Computed values

[PBEsol] ordered Mg0.5Cd0.5S [Cm], (010) face, t_film = 10.2 Å: ionisation energy = 6.24 eV
[HSE06] Cu2ZrSSeTe [C2/m], (001) face, t_film = 14.0 Å: ionisation energy = 4.62 eV